According to PBEsol, the Ga$_2$NP (11-20) surface (P3m1) (7.1 Å film) (remark: doubtful: it includes the strain energy of another functional's geometry) has a surface formation energy of 0.6 J m-2.